Calculated properties

Task: estimate the PET-OMat-S (machine-learned potential) result for a neutral Ge vacancy (site 4 of 6) in SnGe6Se3Te4 (Cm) (42-atom cell, from the pure elements) (remark: doubtful: it includes the strain energy of another functional's geometry).
Answer: formation energy E_f 0.0 eV

Task: estimate the HSE12s result for a two-dimensional structure of Se4 Sn3 (#166) (layer count 1) (remark: doubtful).
Answer: density of electronic states g(E) within roughly 0.2 eV on either side of the Fermi level 0.366 states/eV per atom